Substitutional N on the As site neighboring an As vacancy in GaAs (N↑ − N↓ equivalent to 1 μB at q = 0 and 0 μB at q = -1, higher-lying local minimum at q = 0) was studied in HSE06 (remark: one charge is never the lowest (negative U); one vibration describes it poorly; from an extrapolated curve; such barriers missed their lab check, and real ones can be far lower), where its Marcus-theory energy barrier to electron capture, initial charge 0 equals 0.00 eV, its classical hole trapping barrier from configuration-coordinate potential energy curves, defect charge -1 before capture equals 0.04 eV and its ΔEb for h⁺ capture (Marcus), initial charge state -1 equals 0.01 eV. Within DD-r2SCAN, substitutional Au on the Ga site in β-Ga2O3 (C2/m, no. 12) (6-coordinate Ga site, mean Ga–O bond length 2.00 Å, spin-only moments 0 μB (charge 0) and 1 μB (charge -1)) (remark: the host also self-traps holes; such barriers missed their lab check, and real ones can be far lower) is found to have a ΔEb for h⁺ capture (Marcus), initial charge state -1 of 0.92 eV. Substitutional Nb in diamond (C) (overall spin moment 0 μB when the defect charge is +1, 1 μB when it is 0) was studied in HISS (remark: other motions may carry the capture; such barriers missed their lab check, and real ones can be far lower), where its Marcus-theory energy barrier to electron capture, initial charge +1 equals 2.32 eV and its ΔEb for h⁺ capture (Marcus), initial charge state 0 equals 1.54 eV. Within HISS, vanadium (V, which isn't a vacancy) on Ti's site in anatase TiO2 (I41/amd) (net spin 1 μB at charge 0 and 2 μB at charge -1) (remark: the carrier changes its orbital on the way; the host also self-traps holes; such barriers missed their lab check, and real ones can be far lower) is found to have a ΔEb for h⁺ capture (Marcus), initial charge state -1 of 0.88 eV. Within DD-r2SCAN, substitutional La on the Hf site in hafnon (HfSiO4) (overall spin moment 2 μB when the defect charge is +1, 1 μB when it is 0) (remark: the carrier changes its orbital on the way; such barriers missed their lab check, and real ones can be far lower) is found to have a ΔEb for h⁺ capture (Marcus), initial charge state 0 of 0.02 eV. Within HISS, a P interstitial in InP (overall spin moment 0 μB when the defect charge is +3, 1 μB when it is +2) (remark: one charge is never the lowest (negative U); one vibration describes it poorly; such barriers missed their lab check, and real ones can be far lower) is found to have a Marcus-theory energy barrier to electron capture, initial charge +3 of 0.13 eV, a classical hole trapping barrier from configuration-coordinate potential energy curves, defect charge +2 before capture of 0.08 eV and a ΔEb for h⁺ capture (Marcus), initial charge state +2 of 0.07 eV. Substitutional vanadium on the Si site neighboring a C vacancy in 4H-SiC (hh configuration (C at an h site, Si at an h site), magnetic moment 2 μB in charge state +1 and 1 μB in charge state 0) was studied in HISS (remark: the spin is unsure; such barriers missed their lab check, and real ones can be far lower), where its Marcus-theory energy barrier to electron capture, initial charge +1 equals 0.70 eV, its classical hole trapping barrier from configuration-coordinate potential energy curves, defect charge 0 before capture equals 0.84 eV and its ΔEb for h⁺ capture (Marcus), initial charge state 0 equals 0.74 eV. Within HSE06, Ca on In's site in bixbyite In2O3 (Ia-3) (on the In site with 6 O neighbours at a mean 2.18 Å, net spin 1 μB at charge 0 and 0 μB at charge -1) (remark: the same atoms are lower as another defect; from an extrapolated curve; such barriers missed their lab check, and real ones can be far lower) is found to have a Marcus-theory energy barrier to electron capture, initial charge 0 of 0.21 eV. Substitutional N on the O site neighboring substitutional N on the O site in monoclinic HfO2 (at O sites with 3 Hf neighbors (average 2.08 Å) and 3 Hf neighbors (average 2.08 Å), spin moment 1 μB in the +3 charge state and 2 μB in the +2 charge state, with the +3 charge state in a metastable structure) was studied in r2SCAN (remark: it has rearranged away from the named sites; the spin is unsure; the host also self-traps holes; such barriers missed their lab check, and real ones can be far lower), where its ΔEb for h⁺ capture (Marcus), initial charge state +2 equals 0.00 eV. Substitutional Al on the Si site neighboring substitutional Ge on the Si site in α-quartz SiO2 (P3221, no. 154) (overall spin moment 1 μB when the defect charge is 0, 0 μB when it is -1) was studied in HISS (remark: the carrier changes its orbital on the way; such barriers missed their lab check, and real ones can be far lower), where its ΔEb for h⁺ capture (Marcus), initial charge state -1 equals 0.04 eV. A Ta interstitial defect in GaN (N↑ − N↓ equivalent to 1 μB at q = +2 and 0 μB at q = +1, higher-lying local minimum at q = +2) was studied in r2SCAN (remark: the same atoms are lower as another defect; other motions may carry the capture; the carrier changes its orbital on the way; such barriers missed their lab check, and real ones can be far lower), where its ΔEb for h⁺ capture (Marcus), initial charge state +1 equals 0.17 eV. Substitutional Zn neighboring a Cr interstitial defect in Si (overall spin moment 4 μB when the defect charge is 0, 5 μB when it is -1) was studied in DD-r2SCAN (remark: such barriers missed their lab check, and real ones can be far lower), where its Marcus-theory energy barrier to electron capture, initial charge 0 equals 0.15 eV and its ΔEb for h⁺ capture (Marcus), initial charge state -1 equals 1.79 eV.